Simulation summary

I_Se-doped wurtzite CdSe (P63mc, 1.39% of Se sites, 2.4×10²⁰ cm⁻³), without spin-orbit coupling, r2SCAN+rVV10 cell size and shape kept as before doping, periodically spaced neutral dopants
functional: LAK on r2SCAN geometries
remark: the same calculation in HSE06 missed its lab check
shift of the absorption onset to higher energy on filling the rigid bands of the undoped host with as many electrons: 0.829 eV
optical mass m_opt of the unperturbed host bands filled to the same electron concentration: 0.269 m0
unscreened plasma energy of the undoped host in the rigid-band approximation at the same electron concentration: 1.12 eV